| Compound | Symmetry | Method | Electron effective mass along [100] [mₑ] | m$_{e}$* along b [mₑ] |
|---|---|---|---|---|
| NaAgC$_{5}$O$_{5}$·2H$_{2}$O | Pbcm | r2SCAN+rVV10 | 2.1 | 2.8 |